Simulation summary

DFT (r2SCAN) run on interstitial N at the metastable form of the coincidence interface of Si-terminated NiSi2(111) with O-terminated α-quartz SiO2(0001), solute coverage 1 atom per 0.88 nm², 7:4 coincidence cell, 19.1° rotation, SiO2 strained 2.4% and 2.4% (remark: not checked against measurements; an idealized interface, with no sites tried inside the SiO2; the partner has distorted; the clean interface may be only metastable; the fracture surfaces are metastable; the conductor would break within itself first; the bare oxygen-rich face may have a lower form) finished: fracture-surface segregation energy of an interstitial solute relative to bulk NiSi2, solute on the NiSi2 side (negative if bound) = -3.05 eV
DFT (r2SCAN) run on interstitial B at the coincidence interface of Si-terminated NiSi2(111) with Ti-terminated TiN(111), solute coverage 1 atom per 0.88 nm², 7:12 coincidence cell, 10.9° rotation, TiN strained -2.8% and -2.8% (remark: not checked against measurements; an idealized interface, with no sites tried inside the TiN; the conductor would break within itself first; a host atom has crossed to the other face) finished: fracture-surface segregation energy of an interstitial solute relative to bulk NiSi2, solute on the NiSi2 side (negative if bound) = -3.04 eV